{"formula": "non-crystalline InGaZnO4", "case": "Zn atom (neighbours O at 1.99, 2.04, 2.04, 2.10 and 2.25 Å; nearest metal Zn at 2.83 Å; 3.84 Å from the defect) at an O vacancy (charge +1; the missing O was bonded to 1 In, 1 Ga and 2 Zn; nearest metals Zn at 1.6 Å, Ga at 1.9 Å, Zn at 2.3 Å, In at 3.0 Å and Ga at 3.2 Å)", "xc": "LAK on r²SCAN geometries", "remark": "not checked against measurements; a learned potential made the glass; the structure isn't a minimum in HSE06; the isotropic part lacks core polarization; this form is never the stable one in HSE06", "isotropic ⁶⁷Zn hyperfine coupling constant [MHz]": 12.1, "principal ⁶⁷Zn HFCC (smallest in magnitude) [MHz]": 11.5, "principal ⁶⁷Zn HFCC (middle in magnitude) [MHz]": 11.8, "⁶⁷Zn hyperfine principal value (largest in magnitude) [MHz]": 12.9}
{"formula": "amorphous Ga-Zn oxide (Ga:Zn = 1:1)", "case": "Zn atom (neighbours O at 1.90, 1.91, 2.05 and 2.07 Å; nearest metal Ga at 2.81 Å; 2.26 Å from the defect) at an O vacancy (charge +1; the missing O was bonded to 1 Ga and 2 Zn; nearest metals Ga at 1.6 Å, Zn at 1.8 Å, Zn at 2.3 Å, Ga at 3.1 Å and Ga at 3.5 Å)", "xc": "LAK on r²SCAN geometries", "remark": "not checked against measurements; a learned potential made the glass; the isotropic part lacks core polarization; this form is never the stable one in HSE06", "isotropic ⁶⁷Zn hyperfine coupling constant [MHz]": -12.0, "principal ⁶⁷Zn HFCC (smallest in magnitude) [MHz]": -10.7, "principal ⁶⁷Zn HFCC (middle in magnitude) [MHz]": -11.4, "⁶⁷Zn hyperfine principal value (largest in magnitude) [MHz]": -13.9}
{"formula": "amorphous Ga-Zn mixed oxide with a molar Ga-to-Zn ratio of 1:5", "case": "Zn atom (neighbours O at 1.88, 1.90 and 2.01 Å; nearest metal Zn at 2.91 Å; 1.97 Å from the defect) at an O vacancy (charge +1; the missing O was bonded to 1 Ga and 2 Zn; nearest metals Ga at 1.8 Å, Zn at 1.9 Å, Zn at 2.0 Å, Zn at 3.2 Å and Ga at 3.2 Å)", "xc": "HSE06 on r²SCAN geometries", "remark": "not checked against measurements; a learned potential made the glass; the isotropic part lacks core polarization; this form is never the stable one in HSE06", "isotropic ⁶⁷Zn hyperfine coupling constant [MHz]": 50.6, "principal ⁶⁷Zn HFCC (smallest in magnitude) [MHz]": 43.3, "principal ⁶⁷Zn HFCC (middle in magnitude) [MHz]": 46.9, "⁶⁷Zn hyperfine principal value (largest in magnitude) [MHz]": 61.6}